Computed values

We ran DFT (r2SCAN) on Ba1 O12 Sc2 Se4 (P-1) and found that its elastic modulus c44 is 26.6 GPa, its elastic modulus c55 is 21.5 GPa, its elastic modulus c66 is 27.3 GPa, its elastic modulus c14 is -2.0 GPa, its elastic modulus c15 is 0.1 GPa and its elastic modulus c16 is 4.7 GPa.
When intermetallic Ti2Ni3Ir3 (Pmmm) is calculated with DFT (r2SCAN), the elastic modulus c11 is 374 GPa, the elastic modulus c12 is 207 GPa, the elastic modulus c13 is 195 GPa, the elastic modulus c22 is 399 GPa, the elastic modulus c23 is 178 GPa and the elastic modulus c33 is 378 GPa.
When F2 Ge1 S1 (Pnna) is calculated with r2SCAN+rVV10, the Vzz at the Ge nucleus is 3.47 ×10²¹ V/m², the (Vxx − Vyy)/Vzz at the Ge site is 0.80, the magnitude of e²qQ/h at the Ge site is 16.5 MHz, the highest nuclear quadrupole resonance frequency of germanium is 2.60 MHz, the Vzz at the S nucleus is -21.0 ×10²¹ V/m² and the (Vxx − Vyy)/Vzz at the S site is 0.37.
We ran r2SCAN+U on the strontium titanium vanadium oxide Sr3Ti2VO8 (P-3m1) and found that its Vzz at the Ti nucleus is -6.11 ×10²¹ V/m², its (Vxx − Vyy)/Vzz at the Ti site is 0.00, its magnitude of e²qQ/h at the Ti site is 36.5 MHz, its highest nuclear quadrupole resonance frequency of titanium is 7.82 MHz, its Vzz at the V nucleus is -1.32 ×10²¹ V/m² and its (Vxx − Vyy)/Vzz at the V site is 0.00.
When the 119Sn Mössbauer spectrum of gallium tin telluride Ga6SnTe10 (C2) is calculated with r2SCAN+rVV10, the δ(Sn) relative to CaSnO3 or SnO2 is 3.69 mm/s, the quadrupole splitting (QS) at the Sn site is -0.25 mm/s, the Vzz at the Sn nucleus is 2.98 ×10²¹ V/m² and the (Vxx − Vyy)/Vzz at the Sn site is 0.22.
When intermetallic CaAu4In2Al (R-3m) is calculated with DFT (r2SCAN), the mean Bader charge on calcium atoms is 1.45 e, the mean Bader charge on gold atoms is -1.10 e, the mean Bader charge on indium atoms is 0.57 e and the mean Bader charge on aluminum atoms is 1.80 e.
We ran DFT (r2SCAN) on Ca3Zn9Si2 (Immm) and found that its ε′(633 nm) is -9.6 and its imaginary permittivity ε″ at 633 nm is 23.
When intermetallic Cu7Au3Al4 (C2/m) is calculated with DFT (r2SCAN), the interband ε2 at 3 eV is 13 and the interband ε2 at 5 eV is 5.4.